* lanthanum bismuth nickel oxide LaBi₃Ni₄O₁₂ in P1: r2SCAN+U+rVV10 G-modulus 68 GPa, Young's modulus 176 GPa
* NaInW₂O₈ (sodium indium tungstate) in P2/c: DFT-r2SCAN G-modulus 46 GPa, Young's modulus 118 GPa
* yttrium nickel aluminum silicide Y₂NiAl₄Si₂ in I4/mmm: DFT-r2SCAN G-modulus 72 GPa, Young's modulus 174 GPa
* Na-La-Pb compound NaLaPb₂ in P4/mmm: DFT (LDA) G-modulus 29 GPa, Young's modulus 72 GPa
* Tl3GeTe3 in P-1: DFT-r2SCAN G-modulus 6 GPa, Young's modulus 16 GPa
* Ti-Pt-Al compound TiPtAl in P6₃/mmc: DFT-r2SCAN G-modulus 58 GPa, Young's modulus 156 GPa
* Fe-Co-In compound FeCo₆In₃ in P2₁/m: DFT-r2SCAN G-modulus 70 GPa, Young's modulus 180 GPa
* copper tantalum oxide Cu₉Ta₁₆O₄₈ in Fmmm: DFT-r2SCAN G-modulus 104 GPa, Young's modulus 266 GPa